Computed values

Compound & Symmetry & Functional & Result \\
\hline
β-Li2TiO3 & C2/c & r2SCAN shifted to the HSE06 gap & refractive index at 589 nm (perpendicular to the ab plane) 2.02; refractive index at 589 nm (along a) 2.15; refractive index at 589 nm (along b) 2.16 \\
CaZn(AsO4)F & C2/c & r2SCAN shifted to the HSE06 gap & refractive index at 589 nm (nearly perpendicular to the bc plane) 1.73; refractive index at 589 nm (at 10° from c) 1.73; refractive index at 589 nm (along b) 1.76 \\
RhTaO$_4$ & I4$_1$md & r2SCAN shifted to the HSE06 gap & refractive index at 589 nm (across c) 2.63; refractive index at 589 nm (along c) 2.70 \\
delafossite CuNbN$_2$ & - & r2SCAN shifted to the HSE06 gap & refractive index at 589 nm (across c) 4.61; refractive index at 589 nm (along c) 3.75 \\
C10H19N2O4P & P21 & r2SCAN+rVV10 shifted to the HSE06 gap & refractive index at 589 nm (perpendicular to the ab plane) 1.54; refractive index at 589 nm (along b) 1.60; refractive index at 589 nm (along a) 1.62 \\
N$_2$TeS$_2$ & C2/m & r2SCAN+rVV10 shifted to the HSE06 gap & refractive index at 589 nm (perpendicular to the ab plane) 2.90; refractive index at 589 nm (along b) 4.20; refractive index at 589 nm (along a) 4.20 \\
Cs$_2$PtBr$_2$Cl$_4$ & I4/mmm & r2SCAN+rVV10 shifted to the HSE06 gap & refractive index at 589 nm (across c) 2.00; refractive index at 589 nm (along c) 2.16 \\
Li$_3$Tl$_3$MnCl$_8$ & R$\bar{3}$m & r2SCAN+U+rVV10 shifted to the HSE06 gap & refractive index at 589 nm (across c) 1.96; refractive index at 589 nm (along c) 2.05 \\
Ca$_2$NbVO$_6$ & P$\bar{1}$ & r2SCAN+U shifted to the HSE06 gap & refractive index at 589 nm (at 26° from c) 2.28; refractive index at 589 nm (at 66° from c) 2.31; refractive index at 589 nm (at 42° from a) 2.33 \\
In$_2$GaI$_3$ & Immm & r2SCAN+rVV10 shifted to the HSE06 gap & refractive index at 589 nm (along a) 3.24; refractive index at 589 nm (along b) 3.23; refractive index at 589 nm (along c) 3.29 \\
β-NaFeO$_2$ & - & r2SCAN+U shifted to the HSE06 gap & refractive index at 589 nm (along a) 1.90; refractive index at 589 nm (along b) 1.87; refractive index at 589 nm (along c) 1.88 \\
Rb4SrBr6 & R-3c & r2SCAN+rVV10 shifted to the HSE06 gap & refractive index at 589 nm (across c) 1.68; refractive index at 589 nm (along c) 1.69 \\
ZnFeGaO$_4$ & Imma & r2SCAN+U shifted to the HSE06 gap & refractive index at 589 nm (along a) 2.06; refractive index at 589 nm (along b) 2.10; refractive index at 589 nm (along c) 2.08 \\
KCdPuCl$_6$ & P$\bar{3}$1c & r2SCAN+rVV10 shifted to the HSE06 gap & refractive index at 589 nm (across c) 1.67; refractive index at 589 nm (along c) 1.64 \\
RbPuMo$_2$O$_8$ & P$\bar{3}$m1 & r2SCAN shifted to the HSE06 gap & refractive index at 589 nm (across c) 1.96; refractive index at 589 nm (along c) 1.92 \\
SrAg(SeO$_3$)$_2$ & C2/c & r2SCAN shifted to the HSE06 gap & refractive index at 589 nm (at 21° from a) 1.77; refractive index at 589 nm (at 22° from c) 2.08; refractive index at 589 nm (along b) 2.76 \\
Sr$_8$P$_5$Br & I$\bar{4}$ & r2SCAN+rVV10 shifted to the HSE06 gap & refractive index at 589 nm (across c) 3.03; refractive index at 589 nm (along c) 3.14 \\
Fe$_4$O$_3$F$_5$ & Pc & r2SCAN+U shifted to the HSE06 gap & refractive index at 589 nm (along b) 2.07; refractive index at 589 nm (at 32° from a) 2.15; refractive index at 589 nm (at 25° from c) 2.58 \\
Tl$_2$SrCaCl$_6$ & R3 & r2SCAN shifted to the HSE06 gap + spin-orbit coupling & refractive index at 589 nm (across c) 1.86; refractive index at 589 nm (along c) 1.83 \\
C$_{14}$H$_{17}$IO$_3$ & P$\bar{1}$ & r2SCAN+rVV10 shifted to the HSE06 gap & refractive index at 589 nm (at 39° from b) 1.72; refractive index at 589 nm (at 40° from a) 1.75; refractive index at 589 nm (at 17° from c) 1.81 \\
C$_{10}$H$_6$CdN$_{10}$O$_6$ & C2/c & r2SCAN+rVV10 shifted to the HSE06 gap & refractive index at 589 nm (along b) 1.71; refractive index at 589 nm (at 27° from a) 1.75; refractive index at 589 nm (at 45° from c) 2.15 \\
Sr$_6$Bi$_2$SbN & P2$_1$/c & r2SCAN+rVV10 shifted to the HSE06 gap & refractive index at 589 nm (perpendicular to the ab plane) 3.86; refractive index at 589 nm (along b) 3.90; refractive index at 589 nm (along a) 4.00 \\
BaSn$_2$Te$_3$ & Pmc2$_1$ & r2SCAN+rVV10 shifted to the HSE06 gap & refractive index at 589 nm (along a) 4.35; refractive index at 589 nm (along b) 4.60; refractive index at 589 nm (along c) 4.99 \\
Na2BeGeS4 & I-4 & r2SCAN shifted to the HSE06 gap & refractive index at 589 nm (across c) 2.24; refractive index at 589 nm (along c) 2.19 \\